Computed values

We ran HISS on C on O's site near the interface of amorphous SiO2 on amorphous InGaZnO4 (1.2 Å into the amorphous SiO2 from interface 1) (remark: one site in one model; one charge is only metastable; the same calculation in HSE06 missed its lab check) and found that its transition level above valence band of amorphous InGaZnO4 (-1/-2) is 4.71 eV.